Simulation summary

compound, case, method, remark, formation energy of the 0 charge state [eV], formation energy of the -1 charge state [eV]
an N vacancy near the interface of Si3N4 on Si(111), "1.2 Å into the amorphous Si3N4 from interface 1, at a site bonded to 3 Si, Fermi level at the VBM of Si, against N2 molecules", HISS, one site in one model; not checked against measurements, 4.55, 4.81